Simulation summary

| compound | symmetry | case | functional | remark | result |
|---|---|---|---|---|---|
| hafnium monosulfide (HfS) | I4_1md, tetragonal | -1% (001) biaxial strain | r²SCAN+SOC | - | E(ε) − E(0) 3.558 meV per atom; mean in-plane stress σ_∥ (positive = tensile) -3.390 GPa |
| SrZn2 | I41/amd | - | HSE06 | - | enthalpy of formation -0.20 eV per atom |
| Ag3AuTi2 | P4mm, tetragonal | - | PBEsol | without LO-TO splitting | highest optical phonon frequency at Γ 246 cm⁻¹ |
| Cd2ZnSSe2 | Imm2 | - | HISS+SOC | - | mean atomic volume 25.2 Å^3/atom |